Within r2SCAN+rVV10, CrPt6Au [P4/mmm] is found to have an electronic density of states near the Fermi level (within about 0.4 eV) of 1.047 states/eV per atom, a spin polarization near EF of 26.47 % and a highest spin moment of any atom of 2.929 Bohr magnetons.
Within hybrid DFT (HSE06), iodine incorporated on the selenium sublattice (I_Se) (site 3 of 5) in Ti3Se5 [P-1, no. 2] (1 in 20) is found to have an electronic density of states near the Fermi level (within about 0.4 eV) of 0.366 states/eV per atom.
Palladium incorporated on the platinum sublattice (Pd_Pt) (site 2 of 3) in RhPt3Zn4 [P4/mmm, no. 123] (16.7% Pd) was studied in DFT (r2SCAN), where its electronic density of states near the Fermi level (within about 0.4 eV) equals 0.232 states/eV per atom.
Within DFT (LDA), B2 PdCu (remark: doubtful: the average over energy may be far from the value at the Fermi level itself, and can even change the other way) is found to have an electronic density of states near the Fermi level (within about 0.4 eV) of 1.089 states/eV per atom.
Hafnium incorporated on the scandium sublattice (Hf_Sc) (6-fold site) in Sc2Ir [Fd-3m, no. 227] (1 in 16) was studied in HISS, where its electronic density of states near the Fermi level (within about 0.4 eV) equals 0.658 states/eV per atom.
EuCu3Mn4O12 [Im-3, no. 204] was studied in DFT-PBEsol (remark: not the ground state), where its electronic density of states near the Fermi level (within about 0.4 eV) equals 0.578 states/eV per atom, its spin polarization near EF equals 62.21 % and its highest spin moment of any atom equals 6.256 Bohr magnetons.
A neutral Se vacancy (site 2 of 2) in Pd3Se4 [R-3m] (28-atom cell) was studied in DFT (r2SCAN), where its electronic density of states near the Fermi level (within about 0.4 eV) equals 0.360 states/eV per atom.
VCu4Ru4 [I4/mmm, no. 139] was studied in DFT-PBEsol, where its electronic density of states near the Fermi level (within about 0.4 eV) equals 0.894 states/eV per atom.
Within hybrid DFT (HSE06), a neutral Au vacancy in Heusler ZrAu2In [Fm-3m] (32-atom cell) is found to have an electronic density of states near the Fermi level (within about 0.4 eV) of 0.267 states/eV per atom.
Within mBEEF, potarite (PdHg) is found to have an electronic density of states near the Fermi level (within about 0.4 eV) of 0.282 states/eV per atom.
Within DFT-PBEsol, BaPdRhGe2 [I-4m2, no. 119] is found to have an electronic density of states near the Fermi level (within about 0.4 eV) of 0.643 states/eV per atom.
SrRh2O6 [P-31m, no. 162] was studied in DFT (r2SCAN), where its electronic density of states near the Fermi level (within about 0.4 eV) equals 0.416 states/eV per atom, its spin polarization near EF equals -58.25 % and its highest spin moment of any atom equals 0.919 Bohr magnetons.
CaMg11Pd [C2/m, no. 12] was studied in hybrid DFT (HSE06), where its electronic density of states near the Fermi level (within about 0.4 eV) equals 0.417 states/eV per atom.
Within DFT (LDA), cobalt incorporated on the chromium sublattice (Co_Cr) in Sc2CrC2 [C2/m, no. 12] (1 in 6) is found to have an electronic density of states near the Fermi level (within about 0.4 eV) of 0.614 states/eV per atom.
Lead incorporated on the zirconium sublattice (Pb_Zr) in WC-type zirconium monotelluride (1 in 18) was studied in rev-vdW-DF2, where its electronic density of states near the Fermi level (within about 0.4 eV) equals 0.382 states/eV per atom.
Within r2SCAN+D3(BJ)-ATM+SOC, Al substituting for Si (10-fold site) in MoSi2 [Pnma] (1 in 16) is found to have an electronic density of states near the Fermi level (within about 0.4 eV) of 0.153 states/eV per atom.
A neutral In vacancy (site 3 of 3) in MgSc4In3 [Pmma] (32-atom cell) was studied in r2SCAN+D3(BJ)-ATM+SOC, where its electronic density of states near the Fermi level (within about 0.4 eV) equals 0.817 states/eV per atom.
B substituting for N (next to 1 Mo and 5 Ta) in Ta3MoN4 [P2/m] (1 in 16) was studied in MS-PBEl, where its electronic density of states near the Fermi level (within about 0.4 eV) equals 0.309 states/eV per atom.
Within DFT (r2SCAN), Fe4CoAl2 [R-3m] is found to have an electronic density of states near the Fermi level (within about 0.4 eV) of 0.657 states/eV per atom, a spin polarization near EF of -39.62 % and a highest spin moment of any atom of 2.516 Bohr magnetons.
Sc substituting for Ge (7-fold site) in Pt3Ge2 [Cmcm] (1 in 12) was studied in optPBE-vdW, where its electronic density of states near the Fermi level (within about 0.4 eV) equals 0.396 states/eV per atom.
MgRuIrSn [F-43m] was studied in SCAN+rVV10, where its electronic density of states near the Fermi level (within about 0.4 eV) equals 0.434 states/eV per atom.
Manganese incorporated on the titanium sublattice (Mn_Ti) in TiTa2Nb5C4 [P3m1, no. 156] (1 in 4) was studied in DFT-PBEsol, where its electronic density of states near the Fermi level (within about 0.4 eV) equals 0.533 states/eV per atom, its spin polarization near EF equals 0.74 %, its net magnetic moment of the simulation cell (spin only) equals 1.153 Bohr magnetons and its highest spin moment of any atom equals 1.397 Bohr magnetons.
Hafnium incorporated on the yttrium sublattice (Hf_Y) in Y3Ni6Al2 [Im-3m, no. 229] (1 in 12) was studied in DFT (r2SCAN), where its electronic density of states near the Fermi level (within about 0.4 eV) equals 0.620 states/eV per atom.
Within hybrid DFT (HSE06), a neutral Al vacancy (5-fold site) in LaGaAl3 [I4mm] (45-atom cell) is found to have an electronic density of states near the Fermi level (within about 0.4 eV) of 0.383 states/eV per atom.